Computed values

## sodium silver gadolinium bromide (Na₂AgGdBr₆) (#5)
r²SCAN+rVV10 results
number of electrons in occupied 4d states per Ag atom: 9.9
VBM-referenced center of mass of the occupied Ag 4d partial DOS: -1.95 eV
number of electrons in occupied 5d states per Gd atom: 1.7
number of electrons in occupied 4f states per Gd atom: 7.1
VBM-referenced center of mass of the occupied Gd 4f partial DOS: -4.55 eV
number of electrons in occupied 4p states per Br atom: 5.5

## C17H13ClCuN4O4 (P-1)
r²SCAN+rVV10 results
number of electrons in occupied 3d states per Cu atom: 9.3
VBM-referenced center of mass of the occupied Cu 3d partial DOS: -2.33 eV
number of electrons in occupied 2p states per C atom: 2.6
VBM-referenced center of mass of the occupied C 2p partial DOS: -5.38 eV
number of electrons in occupied 2p states per O atom: 4.5
VBM-referenced center of mass of the occupied O 2p partial DOS: -4.14 eV

## ordered Zr₀.₅Ti₀.₅Te₂ (#12)
r²SCAN+rVV10 results
number of electrons in occupied 4d states per Zr atom: 2.9
number of electrons in occupied 3d states per Ti atom: 2.8
band center ε_3d − E_F of occupied Ti states: -2.39 eV
number of electrons in occupied 5s states per Te atom: 1.8
band center ε_5s − E_F of occupied Te states: -11.15 eV
number of electrons in occupied 5p states per Te atom: 4.4

## iridium trioxide (#182)
DFT-r2SCAN results
number of electrons in occupied 5d states per Ir atom: 6.2
band center ε_5d − E_F of occupied Ir states: -5.34 eV
number of electrons in occupied 2p states per O atom: 4.7
band center ε_2p − E_F of occupied O states: -4.30 eV

## La3Rh4As4 (Immm)
DFT-r2SCAN results
number of electrons in occupied 4s states per As atom: 1.5
band center ε_4s − E_F of occupied As states: -11.70 eV
number of electrons in occupied 4p states per As atom: 3.5
band center ε_4p − E_F of occupied As states: -3.95 eV

## Ce₈C₃O₄N (#166)
DFT-r2SCAN results
number of electrons in occupied 5d states per Ce atom: 1.8
band center ε_5d − E_F of occupied Ce states: -2.73 eV
number of electrons in occupied 4f states per Ce atom: 1.1
band center ε_4f − E_F of occupied Ce states: -0.69 eV
number of electrons in occupied 2p states per C atom: 3.0
band center ε_2p − E_F of occupied C states: -1.62 eV

## nickel iridium selenide (NiIr₂Se₄) (#227)
DFT-r2SCAN results
number of electrons in occupied 3d states per Ni atom: 8.8
band center ε_3d − E_F of occupied Ni states: -1.54 eV
number of electrons in occupied 5d states per Ir atom: 7.7
band center ε_5d − E_F of occupied Ir states: -2.91 eV
number of electrons in occupied 4p states per Se atom: 4.3
band center ε_4p − E_F of occupied Se states: -4.41 eV

## Rh2GeAs (Pmn21)
DFT-r2SCAN results
number of electrons in occupied 4d states per Rh atom: 8.3
band center ε_4d − E_F of occupied Rh states: -3.06 eV
number of electrons in occupied 4s states per Ge atom: 1.4
band center ε_4s − E_F of occupied Ge states: -9.25 eV
number of electrons in occupied 4p states per Ge atom: 2.6
band center ε_4p − E_F of occupied Ge states: -3.96 eV

## europium hydride chloride (#129)
DFT-r2SCAN results
number of electrons in occupied 5d states per Eu atom: 1.1
VBM-referenced center of mass of the occupied Eu 5d partial DOS: -4.89 eV
number of electrons in occupied 4f states per Eu atom: 7.0
VBM-referenced center of mass of the occupied Eu 4f partial DOS: -0.11 eV
number of electrons in occupied 1s states per H atom: 1.2
VBM-referenced center of mass of the occupied H 1s partial DOS: -4.03 eV

## Sc₃Sn intermetallic (#194)
DFT-r2SCAN results
number of electrons in occupied 3d states per Sc atom: 1.9
band center ε_3d − E_F of occupied Sc states: -1.42 eV
number of electrons in occupied 5s states per Sn atom: 1.4
band center ε_5s − E_F of occupied Sn states: -8.10 eV
number of electrons in occupied 5p states per Sn atom: 3.5
band center ε_5p − E_F of occupied Sn states: -2.81 eV

## LaMg₄Ga₂ intermetallic (#65)
DFT-r2SCAN results
number of electrons in occupied 5d states per La atom: 2.3
band center ε_5d − E_F of occupied La states: -1.72 eV
number of electrons in occupied 4f states per La atom: 0.1
band center ε_4f − E_F of occupied La states: -1.13 eV
number of electrons in occupied 4s states per Ga atom: 1.3
band center ε_4s − E_F of occupied Ga states: -6.32 eV

## Mg3(BO3)2 (R-3c)
DFT-r2SCAN results
number of electrons in occupied 2p states per B atom: 1.0
VBM-referenced center of mass of the occupied B 2p partial DOS: -4.81 eV
number of electrons in occupied 2p states per O atom: 5.2
VBM-referenced center of mass of the occupied O 2p partial DOS: -3.03 eV

## stannite Cu2HgSnSe4 (I-42m)
DFT-r2SCAN results
number of electrons in occupied 5p states per Sn atom: 2.0
number of electrons in occupied 4p states per Se atom: 4.7
band center ε_4p − E_F of occupied Se states: -3.66 eV

## PbRbClF₂ (#63)
DFT-r2SCAN results
number of electrons in occupied 4p states per Rb atom: 6.0
VBM-referenced center of mass of the occupied Rb 4p partial DOS: -8.11 eV
number of electrons in occupied 6s states per Pb atom: 1.8
VBM-referenced center of mass of the occupied Pb 6s partial DOS: -4.97 eV
number of electrons in occupied 6p states per Pb atom: 0.8
VBM-referenced center of mass of the occupied Pb 6p partial DOS: -2.65 eV

## rubidium lead yttrium chloride (RbPb₂YCl₈) (#10)
r²SCAN+rVV10 results
number of electrons in occupied 3p states per Cl atom: 5.5
VBM-referenced center of mass of the occupied Cl 3p partial DOS: -1.67 eV

## Ca₂PdPtSn₄ intermetallic (#38)
DFT-r2SCAN results
number of electrons in occupied 5p states per Sn atom: 3.0
band center ε_5p − E_F of occupied Sn states: -3.21 eV

## Ba2FeSbO6 (Fm-3m)
r²SCAN+U results
number of electrons in occupied 5p states per Sb atom: 1.1
VBM-referenced center of mass of the occupied Sb 5p partial DOS: -4.53 eV
number of electrons in occupied 2p states per O atom: 5.2
VBM-referenced center of mass of the occupied O 2p partial DOS: -1.93 eV

## Ca₃SbN (#194)
DFT-r2SCAN results
number of electrons in occupied 5s states per Sb atom: 1.8
VBM-referenced center of mass of the occupied Sb 5s partial DOS: -8.76 eV
number of electrons in occupied 5p states per Sb atom: 4.9
VBM-referenced center of mass of the occupied Sb 5p partial DOS: -1.90 eV
number of electrons in occupied 2p states per N atom: 4.9
VBM-referenced center of mass of the occupied N 2p partial DOS: -1.89 eV

## ordered Rb₂Ge₀.₅Si₀.₅Te₃ (#1)
r²SCAN+rVV10 results
number of electrons in occupied 5s states per Te atom: 1.8
VBM-referenced center of mass of the occupied Te 5s partial DOS: -10.02 eV
number of electrons in occupied 5p states per Te atom: 4.7
VBM-referenced center of mass of the occupied Te 5p partial DOS: -1.35 eV

## YPdCuSn intermetallic (#216)
DFT-r2SCAN results
number of electrons in occupied 5s states per Sn atom: 1.3
band center ε_5s − E_F of occupied Sn states: -7.98 eV
number of electrons in occupied 5p states per Sn atom: 3.1
band center ε_5p − E_F of occupied Sn states: -3.08 eV

## Bi₆ZrO₁₆P₂ (#5)
DFT-r2SCAN results
number of electrons in occupied 6s states per Bi atom: 1.8
VBM-referenced center of mass of the occupied Bi 6s partial DOS: -7.94 eV
number of electrons in occupied 6p states per Bi atom: 1.3
VBM-referenced center of mass of the occupied Bi 6p partial DOS: -3.31 eV
number of electrons in occupied 4d states per Zr atom: 1.8
VBM-referenced center of mass of the occupied Zr 4d partial DOS: -3.77 eV

## barium manganese cobalt arsenide (BaMnCoAs₂) (#119)
DFT-r2SCAN results
number of electrons in occupied 5p states per Ba atom: 6.0
band center ε_5p − E_F of occupied Ba states: -13.99 eV
number of electrons in occupied 3d states per Mn atom: 5.6
band center ε_3d − E_F of occupied Mn states: -2.96 eV
number of electrons in occupied 3d states per Co atom: 7.7
band center ε_3d − E_F of occupied Co states: -2.47 eV

## yttrium chromium titanium oxide (Y₂CrTiO₆) (#14)
r²SCAN+U results
number of electrons in occupied 2p states per O atom: 5.0
VBM-referenced center of mass of the occupied O 2p partial DOS: -4.96 eV

## La3Pd2Zn2Si4 (Immm)
DFT-r2SCAN results
number of electrons in occupied 5d states per La atom: 2.4
band center ε_5d − E_F of occupied La states: -2.17 eV
number of electrons in occupied 4f states per La atom: 0.1
band center ε_4f − E_F of occupied La states: -1.95 eV
number of electrons in occupied 4d states per Pd atom: 9.2
band center ε_4d − E_F of occupied Pd states: -3.70 eV